First-principles data

We ran r²SCANh on Rb2Ra2S2O [Cm] and found that its alloy formation enthalpy from the C2/m parent compounds Rb2Ra2O3 and Rb2Ra2S3 is 28.76 meV atom⁻¹.